Computed values

The Si 2p3/2 level in MnP-type palladium monosilicide [Pnma, #62] was studied in HSE06 hybrid DFT, where its electron binding energy with the Fermi level taken as zero equals 100.00 eV. Within r2SCAN meta-GGA, RbBiO2 [C2/c, #15] is found to have an average electronic dielectric constant of 3.70, an isotropic average of the static dielectric tensor of 11.2, a mean polar phonon frequency of 43 meV and an average phonon energy of 27 meV. Within r2SCAN meta-GGA, ZrRhP [Pnma] is found to have an averaged Zr self-IFC of 195 N/m, an averaged Rh self-IFC of 160 N/m and an averaged P self-IFC of 190 N/m. Within r2SCAN meta-GGA, CuMg30AlO32 [P4/mmm, #123] (at 300 K) is found to have a lattice contribution to the thermal conductivity along a within one grain of size 100 nm of 11 W/(m K), a b-axis κph within one 100 nm crystallite of 11 W/(m K) and a κL along c in a single 100 nm grain of 10 W/(m K). β-potassium ditelluride [P63/mmc, #194] (at 300 K) was studied in r2SCAN+rVV10, where its third-order force as a percentage of the second-order force for classical thermal displacements equals 29, its percentage share of four-phonon interactions in the scattering of heat-conducting phonons equals 14 and its percentage contribution of tunneling to thermal conductivity equals 13. Li2CaBr4 [C2/m, #12] was studied in r2SCAN+rVV10, where its root-mean-square displacement of Li along one axis at 298 K equals 0.197 Å, its root-mean-square displacement of Ca along one axis at 298 K equals 0.151 Å and its root-mean-square displacement of Br along one axis at 298 K equals 0.169 Å. CsVP2S7 [C2] was studied in r2SCAN and HSE06 (remark: signs depend on the cell's orientation), where its piezoelectric polarisation per unit strain, e14 equals -0.04 C/m², its piezoelectric polarisation per unit strain, e16 equals 0.41 C/m², its piezoelectric polarisation per unit strain, e21 equals 0.00 C/m², its piezoelectric polarisation per unit strain, e22 equals 0.06 C/m², its piezoelectric polarisation per unit strain, e23 equals 0.04 C/m² and its piezoelectric polarisation per unit strain, e25 equals -0.13 C/m². Holes in Ba2H3Br [P-3m1] was studied in r2SCAN+SOC, where its Seebeck coefficient at 600 K and a carrier concentration of 1e+18 cm⁻³ equals 557 μV/K, its Seebeck coefficient at 600 K and a carrier concentration of 1e+19 cm⁻³ equals 359 μV/K, its Seebeck coefficient at 600 K and a carrier concentration of 1e+20 cm⁻³ equals 165 μV/K and its Seebeck coefficient at 600 K and a carrier concentration of 1e+21 cm⁻³ equals 26 μV/K. Within r2SCAN meta-GGA, Sr2Ta2O7 (strontium pyrotantalate) [Cmc21, #36] is found to have a NLO coefficient d_powder of 0.61 pm/V, a max. d_SHG (all polarizations parallel) of 0.96 pm/V and a Miller's delta of 0.020 pm/V. Within r2SCAN meta-GGA, Pd3Si [Pnma, #62] is found to have a root-mean-square displacement of Pd along one axis at 298 K of 0.081 Å and a root-mean-square displacement of Si along one axis at 298 K of 0.082 Å. Hole-type charge carriers in cubic boron phosphide was studied in PBEsol on HSE06 bands+SOC, where its total density-of-states effective mass at room temperature equals 0.92 m₀, its effective density of states (300 K) equals 2.2 ×10¹⁹ per cm³, its modeled Seebeck coefficient at a carrier concentration of 1 × 10¹⁸ cm⁻³ and 300 K equals 440 μV/K, its modeled (S²σ)_max at room temperature equals 120 μW/(cm K²), its high-frequency relative permittivity equals 8.30 and its static relative permittivity equals 8.4. RuSb [Pnma, #62] was studied in r2SCAN meta-GGA, where its average phonon frequency of the Ru atoms equals 154 cm^-1 and its average phonon frequency of the Sb atoms equals 149 cm^-1. Within r2SCAN+rVV10, ZrSnSeS3 [Pmn21, #31] is found to have a r.m.s. amplitude of vibration of zirconium parallel to the a axis at 298 K of 0.103 Å, a Zr rms displacement from equilibrium along b, ⟨u_b²⟩^(1/2), at 298 K of 0.106 Å, a square root of the c-axis mean-square displacement (MSD) of Zr at 298 K of 0.177 Å, a r.m.s. amplitude of vibration of tin parallel to the a axis at 298 K of 0.087 Å, a Sn rms displacement from equilibrium along b, ⟨u_b²⟩^(1/2), at 298 K of 0.113 Å and a square root of the c-axis mean-square displacement (MSD) of Sn at 298 K of 0.174 Å. TeSe2 [R-3m, #166] was studied in r2SCAN+rVV10, where its averaged Te self-IFC equals 93 N/m and its averaged Se self-IFC equals 67 N/m. Ca3Mn2Si4O14 [C2/c, #15] (at 300 K) was studied in r2SCAN+U, where its lattice contribution to the thermal conductivity along a within one grain of size 100 nm equals 1.9 W/(m K), its b-axis κph within one 100 nm crystallite equals 2.0 W/(m K) and its κL along c in a single 100 nm grain equals 1.6 W/(m K). Within r2SCAN meta-GGA, Ba3CaGe2O6 [P-3m1, #164] (remark: has imaginary modes; without LO-TO splitting) is found to have a top zone-centre optical mode of 717 cm^-1.